Calculated properties

With PBEsol, we obtain for the Ruddlesden-Popper phase Sr4Ti3O10 ((001) film at -2% biaxial strain, space group Cmce, the ideal Ruddlesden-Popper cell's axes a ≤ b, single domain at 0 K and fixed strain) (remark: the same calculation in r2SCAN+rVV10 missed its lab check) an out-of-plane differential permittivity averaged over fields from −1 to +1 MV/cm of 53.9, a through-thickness polarization induced by a 1 MV/cm field of 4.68 μC/cm² and a dielectric energy storage density under a field of 1 MV/cm perpendicular to the film of 2.33 J/cm³.

With r2SCAN+rVV10 with PBEsol's Born charges and ε∞, we obtain for rocksalt MgO ((001) film coherently strained by +2% in plane, I4/mmm, pseudocubic frame with a ≤ b, monodomain at 0 K and fixed strain) (remark: not checked against measurements; r2SCAN+rVV10 misses the rise in permittivity seen in real (Be,Mg)O films) an out-of-plane differential permittivity averaged over fields from −1 to +1 MV/cm of 8.10, a through-thickness polarization induced by a 1 MV/cm field of 0.63 μC/cm² and a dielectric energy storage density under a field of 1 MV/cm perpendicular to the film of 0.31 J/cm³.

Calculations on an anatase-based superlattice with TiO2 and SnO2 layers parallel to the (001) plane (1 and 1 cation planes in turn, stress-free, space group I-4m2, the ideal anatase cell's axes a ≤ b, single domain at 0 K and fixed strain) with LDA (remark: the same calculation in r2SCAN+rVV10 missed its lab check) yield a finite-field dielectric constant along the stacking direction between ±1 MV/cm of 13.3, an induced dipole moment per unit volume perpendicular to the layers at 1 MV/cm of 1.09 μC/cm² and an energy-storage density W at E = 1 MV/cm (E ⊥ layers) of 0.55 J/cm³.

With r2SCAN+rVV10 with PBEsol's Born charges and ε∞, we obtain for perovskite-type SrTiO3 in which hafnium replaces 1 of the titanium atoms in 4 formula units (epitaxial (110) film, +2% misfit strain, single-domain P1 phase, pseudocubic frame with a ≤ b, at 0 K and constant strain) (remark: this method missed its lab check; for one orientation of the dopants; the field probably drives it into or near another form; the cell is polar, so this may be a frozen ferroelectric's response; omits the quantum motion that keeps real SrTiO3 non-polar) an out-of-plane differential permittivity averaged over fields from −1 to +1 MV/cm of 136, an induced OOP polarization at 1 MV/cm (dielectrically stiffer sense) of 6.66 μC/cm² and an energy stored per unit volume at a through-thickness field of 1 MV/cm of the stiffer polarity of 3.53 J/cm³.

Calculations on rutile TiO2 with 1 Si for Ti in 8 formula units (stress-free, space group C2/m, the ideal rutile cell's axes a ≤ b, single domain at 0 K and fixed strain) with LDA (remark: the same calculation in r2SCAN+rVV10 missed its lab check; undoped rutile TiO2 comes out much too soft) yield an effective dielectric constant along the c axis over a ±1 MV/cm field range of 118, an induced polarization along c at 1 MV/cm of 10.39 μC/cm² and an energy stored per unit volume in a 1 MV/cm field parallel to c of 5.09 J/cm³.

With r2SCAN+rVV10 with PBEsol's Born charges and ε∞, we obtain for rutile TiO2 with 1 Si for Ti in 8 formula units ((101) film clamped to the lattice of RuO2, space group P-1, the ideal rutile cell's axes, single domain at 0 K and fixed strain) (remark: this method missed its lab check; undoped rutile TiO2 comes out much too soft) an out-of-plane differential permittivity averaged over fields from −1 to +1 MV/cm of 106, a through-thickness polarization induced by a 1 MV/cm field of 9.30 μC/cm² and a dielectric energy storage density under a field of 1 MV/cm perpendicular to the film of 4.61 J/cm³.

With LDA, we obtain for anatase-structured TiO2 (+2% biaxially strained (112) film, C2/c structure, axes as in the parent anatase cell, a ≤ b, single-domain fixed-strain response at 0 K) (remark: the same calculation in r2SCAN+rVV10 missed its lab check) an out-of-plane differential permittivity averaged over fields from −1 to +1 MV/cm of 43.7, a through-thickness polarization induced by a 1 MV/cm field of 3.78 μC/cm² and a dielectric energy storage density under a field of 1 MV/cm perpendicular to the film of 1.89 J/cm³.

Calculations on TiO2:Ga (rutile, 2 Ga_Ti + 1 V_O in 8 f.u.) (lowest-energy ordering identified, epitaxial (110) film strained biaxially by 0%, P1, parent rutile axes with a ≤ b, single-domain state at T = 0 K, strain held fixed) with PBEsol (remark: the same calculation in r2SCAN+rVV10 missed its lab check; functionals disagree on whether it's polar; for one orientation of the dopants; the cell is polar, so this may be a frozen ferroelectric's response; undoped rutile TiO2 comes out much too soft) yield an out-of-plane differential permittivity averaged over fields from −1 to +1 MV/cm of 102, an induced OOP polarization at 1 MV/cm (dielectrically stiffer sense) of 7.18 μC/cm² and an energy stored per unit volume at a through-thickness field of 1 MV/cm of the stiffer polarity of 3.34 J/cm³.